{"compound": "TlAc2I2", "space_group": "R-3m", "method": "rev-vdW-DF2", "formation enthalpy [eV per atom]": -1.0}
{"compound": "tetragonal dichromium boride (2 1 1)", "system": "spin-restricted", "method": "DFT (PBE)", "specific surface energy [J/m²]": 3.4}
{"compound": "FeAl6", "space_group": "No. 63", "method": "DFT (r2SCAN)", "formation enthalpy [eV per atom]": -0.1}
{"compound": "TiNiSi-type TiPtGe (2 1 0)", "method": "DFT (r2SCAN)", "E_vac − E_F [eV]": 4.6}
{"compound": "as-grown Si:Ga (Ga concentration 10^20.62 cm⁻³, growth at 900 °C)", "method": "r2SCAN", "remark": "in holes, at the solubility limit", "log₁₀ of the upper limit on doping in cm⁻³": 20.09}
{"compound": "Ti4Cd5N3 (0001)", "space_group": "No. 160", "system": "alternative termination", "method": "DFT (r2SCAN)", "specific surface energy [J/m²]": 0.4}
{"compound": "YTaON2", "space_group": "Ama2", "method": "DFT (r2SCAN)", "magnetic moment per atom [μB per atom]": 0.0}
{"compound": "nitrogen-doped Cu2O with a dopant concentration of 10^15 cm⁻³, grown at 950 °C and anion share 0.5", "method": "r2SCAN", "remark": "in holes, at the solubility limit", "log₁₀ of the upper limit on doping in cm⁻³": 20.35}